DFT results

| Formula | Symmetry | System | Functional | Remark | Result |
|---|---|---|---|---|---|
| B4 ZnO | - | O vacancy next to Zn-site Li, charge 0, spin 1/2, about Cs symmetry, nucleus: O with 4 Zn at 1.95 to 1.99 Å, 1.95 Å from the atom with the most spin, mean of 2 alike | DD-PBE0 on HSE06 geometries | this charge is never the stable one | ¹⁷O A_iso -20.2 MHz; anisotropic part b of the ¹⁷O hyperfine interaction (A∥ = a_iso + 2b) -3.78 MHz; quadrupolar coupling constant χ of oxygen-17 -0.88 MHz; net spin within the atom's Voronoi cell 0.024 electrons |
| sapphire (Al2O3) | - | Al vacancy next to Al-site C, charge +3, spin 5/2, about C1 symmetry, nucleus: O with 4 Al at 1.87 to 1.98 Å, 9.23 Å from the atom with the most spin | DFT-HSE06 | - | ¹⁷O A_iso -5.62 MHz; anisotropic part b of the ¹⁷O hyperfine interaction (A∥ = a_iso + 2b) -4.98 MHz; quadrupolar coupling constant χ of oxygen-17 3.24 MHz; asymmetry parameter of the electric-field-gradient (EFG) tensor 0.67; net spin within the atom's Voronoi cell 0.144 electrons; s contribution to the site's PAW-sphere spin magnetisation 0.005 electrons |
| monoclinic ZrO2 | P21/c | F on O's site next to Hf on Zr's site, charge 0, spin 1/2, on the O site with 3 Zr at a mean 2.09 Å, about C1 symmetry, nucleus: O with 4 Zr at 2.14 to 2.28 Å, 2.21 Å from the atom with the most spin | r2SCAN on HSE06 geometries | in a test radical the isotropic part was over 25% off the all-electron value | ¹⁷O A_iso -2.67 MHz; anisotropic part b of the ¹⁷O hyperfine interaction (A∥ = a_iso + 2b) -5.54 MHz |
| rutile TiO2 | - | Ti-site Cr, charge 0, spin 1, about C2 symmetry, nucleus: O with 2 Ti at 1.90 to 1.91 Å and 1 Cr at 2.08 Å, 2.08 Å from the atom with the most spin | PBEsol on HSE06 geometries | - | ¹⁷O A_iso 1.64 MHz; anisotropic part b of the ¹⁷O hyperfine interaction (A∥ = a_iso + 2b) 0.55 MHz; quadrupolar coupling constant χ of oxygen-17 -2.12 MHz; net spin within the atom's Voronoi cell -0.002 electrons |
| monoclinic HfO2 | - | O-site Te, charge +1, spin 1/2, on the O site with 3 Hf at a mean 2.08 Å, about C1 symmetry, nucleus: O with 3 Hf at 2.09 to 2.34 Å, 2.43 Å from the atom with the most spin | DFT-HSE06 | this charge is never the stable one | ¹⁷O A_iso -51.0 MHz; anisotropic part b of the ¹⁷O hyperfine interaction (A∥ = a_iso + 2b) -22.6 MHz; quadrupolar coupling constant χ of oxygen-17 1.70 MHz; asymmetry parameter of the electric-field-gradient (EFG) tensor 0.13; net spin within the atom's Voronoi cell 0.138 electrons; s contribution to the site's PAW-sphere spin magnetisation 0.007 electrons |
| rock-salt MgO | - | O-site N next to Mg-site B, charge +1, spin 1/2, about Cs symmetry, nucleus: O with 1 B at 1.41 Å and 4 Mg at 2.16 to 2.25 Å, 2.44 Å from the atom with the most spin, mean of 2 alike | DFT-HSE06 | this charge is never the stable one | ¹⁷O A_iso -5.29 MHz; anisotropic part b of the ¹⁷O hyperfine interaction (A∥ = a_iso + 2b) -6.61 MHz; quadrupolar coupling constant χ of oxygen-17 -4.08 MHz; asymmetry parameter of the electric-field-gradient (EFG) tensor 0.50; net spin within the atom's Voronoi cell 0.034 electrons; s contribution to the site's PAW-sphere spin magnetisation 0.001 electrons |
| hafnon (HfSiO4) | - | Hf-site vanadium, charge 0, spin 1/2, about D2d symmetry, nucleus: O with 1 Si at 1.62 Å and 2 Hf at 2.12 to 2.26 Å, 4.04 Å from the atom with the most spin, mean of 8 alike | r2SCAN on HSE06 geometries | in a test radical the isotropic part was over 25% off the all-electron value | ¹⁷O A_iso -0.34 MHz; anisotropic part b of the ¹⁷O hyperfine interaction (A∥ = a_iso + 2b) -0.25 MHz |
| cubic Y2O3 | Ia-3 | Y-site Zn, charge +1, spin 1, on the Y site with 6 O at a mean 2.28 Å, about C2 symmetry, nucleus: O with 3 Y at 2.26 to 2.36 Å, with the most spin, mean of 2 alike | DFT-HSE06 | a lower, rearranged state exists | ¹⁷O A_iso -20.8 MHz; anisotropic part b of the ¹⁷O hyperfine interaction (A∥ = a_iso + 2b) -61.1 MHz; quadrupolar coupling constant χ of oxygen-17 -14.9 MHz; asymmetry parameter of the electric-field-gradient (EFG) tensor 0.06; net spin within the atom's Voronoi cell 0.831 electrons; s contribution to the site's PAW-sphere spin magnetisation 0.011 electrons |